Simulation summary

[DFT (LDA)] orthorhombic Si2CGe (#31): DOS near E_F (about ±0.2 eV) = 0.131 states/eV per atom
[PBE+D4] monoclinic Cu2Al2S3Se (#5): theoretical band gap = 1.5 eV
[DFT (LDA)] tetragonal VO2F (#123): DOS near E_F (about ±0.2 eV) = 0.293 states/eV per atom, Fermi velocity averaged over the Fermi surface = 3.045 10⁵ m/s
[DFT-HSE06] tetragonal BaCaTi2O6 (#123): theoretical band gap = 3.2 eV